Simulation summary

## amorphous mixed oxide of indium, gallium and zinc in the atomic proportions 1:3:2, O atom (bonded to 2 Ga and 1 Zn; 3.08 Å from the defect) at interstitial H (charge -1; as H on metal; nearest metals Ga at 1.6 Å, Ga at 2.4 Å, Zn at 2.4 Å, Ga at 2.8 Å and Zn at 2.9 Å)
r2SCAN results
remark: not checked against measurements; a learned potential made the glass; usually not the lowest form at this charge; includes a lasting rearrangement of the glass; without the cell's charged background, about 0.2 eV higher per unit of positive charge; with the core hole its sign may differ
ΔE<sub>B</sub>(O 1s, initial state) with respect to the pristine-film O average: 0.04 eV
initial-state contribution to the O 1s binding energy shift, referenced to the same atom with no defect present: -0.53 eV

## calcium-doped tetragonal Hf<sub>0.5</sub>Zr<sub>0.5</sub>O<sub>2</sub> (space group P42/nmc) with Ca on 3.12% of its cation sites and compensating vacancies on 1.56% of its O sites, epitaxially strained to the (111) plane of the polar phase at -2% biaxial strain, in its own lowest-energy orientation, single Zr<sub>16</sub>Hf<sub>15</sub>CaO<sub>63</sub> SQS
r2SCAN results
remark: the same calculation in r2SCAN+rVV10 missed its lab check; the tetragonal cell is distorted, and is tetragonal only on average
energy relative to the polar orthorhombic Pca2_1 film: 15.5 meV per formula unit

## wurtzite AlN alloyed with Lu at 33.3% of the cation sites, (0001) layer biaxially strained by -2%, one Al<sub>32</sub>Lu<sub>16</sub>N<sub>48</sub> quasirandom cell, no configurational averaging
r2SCAN results
remark: not checked against measurements
open-circuit LA velocity along c, v<sub>L</sub>^D: 6.84 km s⁻¹

## a-SiOₓ (x = 1.5, Si<sub>44</sub>O<sub>66</sub> model), reaction Si-O + HF → Si-F + H-O of one molecule with one Si-O bond, at one 1.65 Å bond picked for a low transition state, with the attacked Si bonded to 3 O and 1 Si, and the leaving O to 2 Si at an angle of 136° to the bond, at the transition state
r2SCAN+rVV10 results
remark: the glass is a bond-switching model; the highest of 2 saddles
Bader charge on Si at the site of attack: 2.20 e
Bader charge q(O) of the leaving atom: -1.55 e
partial charge (Bader) on the molecule's F: -0.82 e
partial charge (Bader) on the transferred H: 0.69 e

## coincidence interface of Ru(0001) with two sheets of graphene, commensurate 13:16 surface cells, θ = 13.9°, ε(graphene) = -1%, -1%
r2SCAN results
remark: not checked against measurements; an idealized interface; a lower structure may exist
W<sub>cl</sub> inside Ru (interfacial Ru layer stays attached): 5.97 J/m^2

## gaseous CH, name: methylidyne
ωB97M-V//ωB97X-D3(BJ) results
C 2p weight in the hole orbital created by vertical ionization: 98 %
RMS radius of the orbital vacated by vertical ionization: 1.1 angstrom

## nonpolar orthorhombic Pbcn polymorph of HfO<sub>2</sub> at an In cation fraction of 6.25% and a compensating O-vacancy site fraction of 1.56%, zero pressure, one Hf<sub>30</sub>In<sub>2</sub>O<sub>63</sub> SQS
PBEsol results
remark: not checked against measurements
shortest cell edge in the pseudocubic setting: 4.920 angstrom
b<sub>pc</sub> (a<sub>pc</sub> ≤ b<sub>pc</sub> ≤ c<sub>pc</sub>): 5.207 angstrom
max(a<sub>pc</sub>, b<sub>pc</sub>, c<sub>pc</sub>): 5.701 angstrom

## amorphous Si<sub>36</sub>F<sub>8</sub>O<sub>68</sub> representing fluorosilicate glass (SiOF) with 7 at.% F, one Ne atom, lowest-energy interstitial site of one cell, centre 3.19 Å from the nearest pristine host atom, shortest contact with the host Ne···O 3.19 Å
r2SCAN+rVV10 results
remark: not checked against measurements; the glass is a bond-switching model
E<sub>sol</sub> (vs. free gas, < 0 if bound): -0.15 eV
zero-point energy (ZPE) contribution to the energy of solution: 0.01 eV

## zinc-doped tetragonal Hf<sub>0.5</sub>Zr<sub>0.5</sub>O<sub>2</sub> (space group P42/nmc) with Zn on 3.12% of its cation sites and compensating vacancies on 1.56% of its O sites, epitaxially strained to the (001) plane of the polar phase at -2% biaxial strain, in its own lowest-energy orientation, single Zr<sub>16</sub>Hf<sub>15</sub>ZnO<sub>63</sub> SQS
r2SCAN+rVV10 results
Zn effective coordination number: 3.6
mean bond distance of Zn to its bonded neighbours: 1.967 angstrom
Hf effective coordination number: 6.5
mean bond distance of Hf to its bonded neighbours: 2.125 angstrom
Zr effective coordination number: 6.6
mean bond distance of Zr to its bonded neighbours: 2.144 angstrom

## surface-bound MoF<sub>3</sub> on (001)-oriented, Mo/N-terminated beta-phase Mo<sub>2</sub>N
RPBE//rev-vdW-DF2 results
remark: the same calculation in rev-vdW-DF2 missed its lab check on binding energies
harmonic Gibbs free energy of adsorption at 10 Pa and 200 °C: -1.84 eV
harmonic Gibbs free energy of adsorption at 10 Pa and 300 °C: -1.54 eV
harmonic Gibbs free energy of adsorption at 10 Pa and 400 °C: -1.25 eV

## polar orthorhombic Hf<sub>0.5</sub>Zr<sub>0.5</sub>O<sub>2</sub> (space group 29) with a cation-site Ge fraction of 6.25%, +1% biaxially strained (111) film, disorder represented by a single Hf<sub>15</sub>Zr<sub>15</sub>Ge<sub>2</sub>O<sub>64</sub> SQS, concerted polarization flip via Pbcm as the oxygens pass between cations from one side of their plane to the other
r2SCAN+rVV10 results
remark: not checked against measurements
ΔE<sub>sw</sub> (switching barrier): 179.7 meV per formula unit
energy difference between the reversed and initial states at fixed dopant positions: 4.4 meV per formula unit
P<sub>s</sub> along c (ΔP/2): 79.2 μC cm⁻²
spontaneous polarization along the film normal: 45.7 μC cm⁻²

## one Ni atom on free-standing graphene with a six-atom hole (one ring) whose 6 rim atoms each carry one F
r2SCAN+rVV10 results
remark: this method missed its lab check
transition-state energy relative to the isolated atom, for passage through the sheet: -0.59 eV
energy change on moving one Ni atom from the bulk to the transition state for crossing the sheet: 4.26 eV
energy difference between the penetration transition state and an adatom on the pristine sheet, positive if the transition state is higher: 0.60 eV

## isolated platinum adatom on the clean (0001) face of alpha-phase Al<sub>2</sub>O<sub>3</sub>
rev-vdW-DF2 results
remark: the same calculation in r2SCAN+rVV10 missed its lab check on metal adatoms
atomic adsorption energy with respect to the isolated atom (negative means binding): -2.433 eV

## Al4Ca (I4/mmm), Ca on Al's site paired with one Al vacancy
r2SCAN results
remark: not checked against measurements
complex binding energy (positive = bound) for Al vacancy and Ca on Al's site: 1.36 eV

## a shorted capacitor of tetragonal (P4mm) KNbO3 (001) between Ag(001) electrodes, 17 cation planes thick, ending in KO, fcc Ag strained to fit the film, abrupt single-domain model, planes counted from the interface that the polarization points away from
r2SCAN+rVV10 results
remark: not checked against measurements
Fermi-level density of states of cation layer 7: 0.00016 per eV per cation
Fermi-level density of states of cation layer 8: 5.3e-05 per eV per cation
Fermi-level density of states of cation layer 9: 2.5e-05 per eV per cation
Fermi-level density of states of cation layer 10: 1.8e-05 per eV per cation
Fermi-level density of states of cation layer 11: 3.3e-06 per eV per cation
Fermi-level density of states of cation layer 12: 9.2e-05 per eV per cation

## gas-phase reaction ZrH<sub>2</sub>⁻ → ZrH⁻ + H
ωB97M-V//ωB97X-D3(BJ) results
remark: not checked against measurements
ΔE<sub>diss</sub>(0 K): 3.00 eV

## InGaZnO<sub>4</sub> with an amorphous structure, In atom (with a share of the trapped electrons; neighbours O at 2.10, 2.24 and 2.30 Å; nearest metal In at 2.99 Å; 3.11 Å from the defect) at interstitial H (charge -1; as a hydroxyl; nearest metals Zn at 2.4 Å, Ga at 2.4 Å, Zn at 2.7 Å, In at 3.1 Å and In at 3.3 Å)
HSE06 on r2SCAN geometries results
remark: such values missed their lab check, which had only other elements; a learned potential made the glass; metals trap two of the electrons, and in HSE06 such forms are almost never as stable as charge +1; includes a lasting rearrangement of the glass
indium-115 quadrupolar coupling C_Q: -287 MHz
EFG asymmetry parameter η: 0.44

## NiSi(010) (clean surface, Pnma indexing, b = shortest axis), surface Si atom (bonded to 4 Ni and Si, and to Cl of the adsorbate; 0.1 Å above the adsorbate-free surface's top heavy atom) beside reacted HCl (split into Cl (on Si) and H (on Si)), at a coverage of 0.89/nm²
r2SCAN+rVV10 results
remark: the thin slab distorts; the surface is metastable, as it has a lower form; other products may be lower
shortest Si–Ni bond length: 2.26 angstrom
d<sub>max</sub>(Si–Ni): 2.43 angstrom
Si-Si bond distance: 2.49 angstrom
distance from surface Si to the bonded Cl atom of the adsorbate: 2.09 angstrom

## m-HfO<sub>2</sub>, As-on-Hf substitution (As<sub>Hf</sub>), -1 charge state, 1 × 10²⁰ defects per cm³, excluding scattering by free carriers, isotropic average
PBEsol (partly with r2SCAN force constants) + T-matrix and Boltzmann transport results
remark: the same calculation in r2SCAN missed its lab check on dopants that give free carriers; the defect's scattering is probably a little low; the host's anharmonic force constants fit less well than usual
reduction in lattice thermal conductivity at 300 K: 9.1 %
defect-induced thermal resistivity at 300 K: 7.6 m K/kW

## gaseous SnH2F2⁻, doublet, anion of: difluorodihydridotin
ωB97X-D3(BJ) results
distance between the central Sn atom and a coordinating H atom: 1.738 angstrom
distance between the central Sn atom and a coordinating F atom: 2.079 angstrom
F-Sn-F bond angle: 167 deg
θ_F-Sn-H: 94 deg
H-Sn-H bond angle: 109 deg

## same-side Se divacancy in free-standing single-layer 1T-PtSe<sub>2</sub>
HSE06 results
remark: such values missed their lab check
trap level E<sub>t</sub> − E<sub>v</sub> (-/2-): 2.32 eV
trap depth E<sub>c</sub> − E<sub>t</sub> (-/2-): -0.34 eV
ε(-1/-2) − E<sub>vac</sub>: -3.82 eV

## gas-phase EI fragmentation pathway RuFCl3 + e⁻ → RuCl3 + F⁺ + 2e⁻
ωB97M-V//ωB97X-D3(BJ) results
remark: not checked against measurements; a ground state's spin is unsure
0 K thermochemical limit for the reaction: 20.66 eV

## InP(100)-(2×2), ending in P dimers with one H each, etch step *In + *PH + HF(g) + HF(g) → *In-F + *PH-H + HF(g) (HF splitting its H-F bond over In and PH, with a second HF as the proton's relay), 1.39 nm² cell
HSE06-D3(BJ)//r2SCAN+rVV10 results
remark: not checked against measurements
intrinsic activation energy (relative to the adsorbed reactant): 0.92 eV
energy of the TS referenced to the separated reactants: -0.03 eV
energy barrier of the back reaction from an intermediate: 0.85 eV

## β-Si3N4 (P63/m), vacancy of N next to a vacancy of Si, on the N site with 3 Si neighbours at a mean 1.73 Å, net spin 1 μB at charge 0 and 0 μB at charge -1, in a metastable form at charge -1
HSE06 results
remark: such values missed their lab check
reorganization energy in charge state 0, from the optimized geometry of charge state -1: 0.72 eV
HR factor, q = 0, starting at the q = -1 geometry: 12
effective mode energy in charge state 0, one-dimensional 0/-1 configuration coordinate: 50 meV
reorganization energy in charge state -1, from the optimized geometry of charge state 0: 0.91 eV
HR factor, q = -1, starting at the q = 0 geometry: 14
effective mode energy in charge state -1, one-dimensional 0/-1 configuration coordinate: 54 meV